Calculations on O-deficient orthorhombic Pca2_1 Hf0.25Zr0.75O2 with uncompensated vacancies on 1.56% of the O sites (zero external stress, single Zr24Hf8O63 SQS cell, concerted ferroelectric switching via tetragonal geometry) with PBEsol (remark: the same calculation in r2SCAN+rVV10 missed its lab check; real films switch at far lower fields) yield an Ec (intrinsic, max. path slope, forward) of 12.1 MV/cm and an Ec,int from the path's maximum slope, backward direction of 12.5 MV/cm.
With r²SCAN + Boltzmann transport with a constant mean free path, we obtain for niobium oxide (NbO) (space group Pm-3m) (r2SCAN-optimized geometry) (remark: not checked against measurements) a transverse Lorentz-force magnetoresistance Δρ/ρ (mean over three axes, B × MFP = 100 T nm) of 1.2 %, a transverse Lorentz-force magnetoresistance Δρ/ρ (mean over three axes, B × MFP = 1000 T nm) of 32 %, a longitudinal orbital MR (three-axis average, field × mean free path = 100 T nm) of 0.70 % and a longitudinal orbital MR (three-axis average, field × mean free path = 1000 T nm) of 19 %.
Calculations on the (11-20) 180° domain wall in wurtzite GaN (armchair IDB, +3% biaxial strain in the c-plane) with r²SCAN+rVV10 (remark: not checked against measurements) yield a domain-wall energy of 329.1 mJ/m², an Ea for one-step motion of the whole domain wall, per unit area of 256.4 mJ/m², a field needed to eliminate the energy barrier to moving the whole wall at 0 K of 22 MV/cm and a polarization jump across the domain wall of 246.8 μC cm⁻².
With PBE0-D3(BJ)//ωB97X-D3(BJ), we obtain for the gas-phase dissociative ionization e⁻ + BMe2(OSiMe3) → BMe(OSiMe3)⁺ + CH3 + 2 e⁻ (remark: not checked against measurements) a thermodynamic threshold energy at 0 K of 9.30 eV.